Q: What does r2SCAN meta-GGA give for a Ga atom (with a share of the trapped electrons; neighbours O at 1.89, 1.89 and 1.93 Å; H at 2.02 Å; nearest metal In at 2.70 Å; 1.59 Å from the defect) at an O vacancy holding one H (charge -1; as H on metal; the missing O was bonded to 1 In and 2 Ga; nearest metals Ga at 1.6 Å, Ga at 2.0 Å, In at 2.2 Å, Ga at 3.3 Å and Ga at 3.3 Å) in amorphous In-Ga oxide (In:Ga = 1:5) (remark: not checked against measurements; a learned potential made the glass; metals trap two of the electrons, and in HSE06 such forms are almost never as stable as charge +1; without the cell's charged background, about 0.2 eV higher per unit of positive charge; with the core hole its sign may differ)?
A: The initial-state Ga 1s binding-energy shift (relative to its element's mean in the defect-free film) is 0.33 eV and the initial-state Ga 1s binding-energy shift (relative to the same atom without the defect) is 0.22 eV.

Task: estimate the r2SCAN meta-GGA result for a Ga atom (bonded to 4 O; to 5 O without the defect; 3.70 Å from the defect) at interstitial H (charge +1; as a hydroxyl; nearest metals Ga at 2.4 Å, In at 2.6 Å, In at 2.7 Å, In at 2.9 Å and Ga at 3.1 Å) in amorphous indium gallium oxide with an atomic In:Ga ratio of 1:2 (remark: not checked against measurements; a learned potential made the glass; without the cell's charged background, about 0.2 eV higher per unit of positive charge; with the core hole its sign may differ).
Answer: initial-state Ga 1s binding-energy shift (relative to its element's mean in the defect-free film) 0.21 eV and initial-state Ga 1s binding-energy shift (relative to the same atom without the defect) 0.05 eV

Task: estimate the r2SCAN meta-GGA result for a Ga atom (bonded to 4 O; 3.28 Å from the defect) at an O vacancy holding one H (charge -1; as H on metal; the missing O was bonded to 2 In and 1 Zn; nearest metals In at 1.8 Å, In at 1.9 Å, Zn at 2.2 Å, Ga at 3.3 Å and Zn at 3.5 Å) in amorphous InGaZnO4 (cooled at 3 K/ps) (remark: not checked against measurements; a learned potential made the glass; it may ionize in a larger cell; metals trap two of the electrons, and in HSE06 such forms are almost never as stable as charge +1; without the cell's charged background, about 0.2 eV higher per unit of positive charge; with the core hole its sign may differ).
Answer: initial-state Ga 1s binding-energy shift (relative to its element's mean in the defect-free film) -0.02 eV and initial-state Ga 1s binding-energy shift (relative to the same atom without the defect) -0.02 eV

Q: What does r2SCAN meta-GGA give for a Ga atom (bonded to 5 O; 3.73 Å from the defect) at interstitial H (charge +1; as a hydroxyl; nearest metals Ga at 2.3 Å, Ga at 2.5 Å, Ga at 2.5 Å, Ga at 2.9 Å and Zn at 3.0 Å) in amorphous mixed oxide of indium, gallium and zinc in the atomic proportions 2:3:1 (remark: not checked against measurements; a learned potential made the glass; includes a lasting rearrangement of the glass; without the cell's charged background, about 0.2 eV higher per unit of positive charge; with the core hole its sign may differ)?
A: The initial-state Ga 1s binding-energy shift (relative to its element's mean in the defect-free film) is 0.11 eV and the initial-state Ga 1s binding-energy shift (relative to the same atom without the defect) is -0.05 eV.

Task: estimate the r2SCAN meta-GGA result for a Ga atom (bonded to 4 O; 3.01 Å from the defect) at an O vacancy with one H 2.4 Å away (charge -1; as H on metal; the missing O was bonded to 1 In, 1 Ga and 2 Zn; the metals nearest to the vacant site are In at 1.7 Å, In at 1.9 Å, Ga at 2.5 Å, In at 2.5 Å and In at 3.4 Å) in amorphous mixed oxide of indium, gallium and zinc in the atomic proportions 3:2:1 (remark: not checked against measurements; a learned potential made the glass; it may ionize in a larger cell; metals trap two of the electrons, and in HSE06 such forms are almost never as stable as charge +1; without the cell's charged background, about 0.2 eV higher per unit of positive charge; with the core hole its sign may differ).
Answer: initial-state Ga 1s binding-energy shift (relative to its element's mean in the defect-free film) -0.15 eV and initial-state Ga 1s binding-energy shift (relative to the same atom without the defect) 0.04 eV

Q: What does r2SCAN meta-GGA give for a Ga atom (neighbours O at 1.85, 1.86 and 1.93 Å; H at 1.58 Å; nearest metal In at 3.05 Å; 1.58 Å from the defect) at an O vacancy holding one H (charge +1; as H on metal; the missing O was bonded to 2 In and 1 Ga; nearest metals Ga at 1.8 Å, In at 2.5 Å, In at 2.5 Å, Zn at 3.2 Å and In at 3.6 Å) in amorphous mixed oxide of indium, gallium and zinc in the atomic proportions 5:1:6 (remark: not checked against measurements; a learned potential made the glass; without the cell's charged background, about 0.2 eV higher per unit of positive charge; with the core hole its sign may differ)?
A: The initial-state Ga 1s binding-energy shift (relative to its element's mean in the defect-free film) is 0.32 eV and the initial-state Ga 1s binding-energy shift (relative to the same atom without the defect) is 0.25 eV.

Q: What does r2SCAN meta-GGA give for a Ga atom (bonded to 4 O; 3.28 Å from the defect) at an O vacancy (charge +2; the missing O was bonded to 2 Ga and 1 Zn; nearest metals Zn at 2.4 Å, Ga at 2.5 Å, Ga at 2.8 Å, Ga at 2.9 Å and Zn at 3.3 Å) in amorphous gallium zinc oxide with an atomic Ga:Zn ratio of 2:1 (remark: not checked against measurements; a learned potential made the glass; without the cell's charged background, about 0.2 eV higher per unit of positive charge; with the core hole its sign may differ)?
A: The initial-state Ga 1s binding-energy shift (relative to its element's mean in the defect-free film) is 0.03 eV and the initial-state Ga 1s binding-energy shift (relative to the same atom without the defect) is -0.12 eV.

Task: estimate the r2SCAN meta-GGA result for a Ga atom (bonded to 5 O; 3.61 Å from the defect) at an O vacancy holding one H (charge +1; as H on metal; the missing O was bonded to 3 Ga; nearest metals Ga at 1.8 Å, Ga at 2.2 Å, Ga at 2.3 Å, Ga at 3.1 Å and Ga at 3.6 Å) in amorphous Ga2O3 (a-Ga2O3) (remark: not checked against measurements; a learned potential made the glass; without the cell's charged background, about 0.2 eV higher per unit of positive charge; with the core hole its sign may differ).
Answer: initial-state Ga 1s binding-energy shift (relative to its element's mean in the defect-free film) -0.50 eV and initial-state Ga 1s binding-energy shift (relative to the same atom without the defect) -0.16 eV